Task: estimate the ωB97X-D3(BJ) result for gaseous NiHI⁻ (doublet, anion of: hydridoiodonickel).
Answer: harmonic wavenumber (mode 1 of 4 in ascending order) 217 cm-1, harmonic wavenumber (mode 2 of 4 in ascending order) 435 cm-1, harmonic wavenumber (mode 3 of 4 in ascending order) 438 cm-1 and harmonic wavenumber (mode 4 of 4 in ascending order) 1706 cm-1

Task: estimate the RPBE//rev-vdW-DF2 result for the reaction Ir(MeCp)(chd)* → Ir(cyclo[C(CH2)CHCHCHCH])(chd)* + H* on Ir(111) precovered with 1.2 (MeCp) per nm² (1.61 nm² cell, chd: 1,3-cyclohexadiene) (remark: it binds differently on the clean surface).
Answer: energy of the transition state less that on the clean surface, both relative to the gas 0.43 eV

Task: estimate the transition-state theory on rev-vdW-DF2//r2SCAN+rVV10 result for the etch step (*Si)2(*SiF)Si• + SF6(g) → (*Si)2(*SiF)SiF + SF5(g) (the dangling bond taking F from SF6) on Si(100)-(2×1), with one F on each dimer atom (1.18 nm² cell) (remark: r2SCAN+rVV10 missed its lab check on barriers; semilocal DFT tends to lower or remove radicals' barriers).
Answer: log10 of the rate of crossing the barrier in s⁻¹ (from the gas at 1 Torr, per free site, 25 °C) 2.9, log10 of the rate of crossing the barrier in s⁻¹ (from the gas at 1 Torr, per free site, 250 °C) 3.2, log10 of the rate of crossing the barrier in s⁻¹ (from the gas at 1 Torr, per free site, 600 °C) 3.6, log10 of the rate constant of crossing the barrier in s⁻¹ (from the adsorbed state, 25 °C) 10.3 and log10 of the rate constant of crossing the barrier in s⁻¹ (from the adsorbed state, 250 °C) 11.7

Q: What does optB88-vdW//r2SCAN+rVV10 give for the reaction NiCp2 → C10H9Ni* + H* (by C-H scission; NiCp2 = bis(cyclopentadienyl)nickel) on bare Ru(0001) (1.01 nm² cell) (remark: not checked against measurements)?
A: The reaction energy (from the separated reactants to the adsorbed products, with the surface annealed) is -3.88 eV.

Task: estimate the transition-state theory on ωB97M-V//r2SCAN+rVV10 result for the reaction HfCl4 → HfCl3* + Cl* on a-MoO₃ surface (4.1 OH nm⁻²) representing the native oxide of molybdenum (at a gas pressure of 10 Pa, in a 1.46 nm² simulation cell) (remark: r2SCAN+rVV10 missed its lab check on sticking probabilities; an upper limit; from a constrained structure, not a true saddle; one patch of a glass that a learned potential made; other bonds change too; the product can fall back, so it assumes a further step that takes 1 s; with estimated vibrations).
Answer: log10 of the net rate per site in s⁻¹, ignoring competing reactions (150 °C) -2.5, log10 of the net rate per site in s⁻¹, ignoring competing reactions (250 °C) -4.6, log10 of the net rate per site in s⁻¹, ignoring competing reactions (350 °C) -6.1 and log10 of the net rate per site in s⁻¹, ignoring competing reactions (450 °C) -7.2

Task: estimate the r2SCAN+rVV10//rev-vdW-DF2 result for CH₃CH₂C(O)CCHCHC(ads) on Co(0001) (remark: the same calculation in rev-vdW-DF2 missed its lab check; its magnetic state may differ from rev-vdW-DF2's).
Answer: formation energy (against CH4(g), H2O(g) and H2(g)) 7.80 eV

Task: estimate the HSE06 on r2SCAN geometries result for an In atom (bonded to 5 O; to 6 O without the defect; 2.23 Å from the defect) at an O vacancy (charge +2; the missing O was bonded to 3 In; nearest metals In at 2.2 Å, In at 2.3 Å, In at 2.6 Å, Ga at 3.3 Å and Zn at 3.7 Å) in InGaZnO₄ in a low-density amorphous state at 4.75 g/cm³ (remark: such values missed their lab check, which had only other elements; a learned potential made the glass; includes a lasting rearrangement of the glass).
Answer: quadrupole coupling C_Q of ¹¹⁵In 312 MHz

Q: What does HSE06-D3(BJ)//r2SCAN+rVV10 give for the ligand transfer F* + AlCl(CH3)2 → Cl* + AlF(CH3)2, which hands Cl to a top Zr atom (originally bonded to 5 F and 3 O) on m-ZrO₂(1̄11) fluorinated to 18.0 F per nm² (A = 1.33 nm² per surface cell) (remark: not checked against measurements; other bonds change too; the product has a lower form; the starting site has a lower form; the surface is metastable, as it has a lower form)?
A: The reaction energy (from the separated reactants to the separated products) is 0.89 eV and the desorption energy of the gaseous product is 2.36 eV.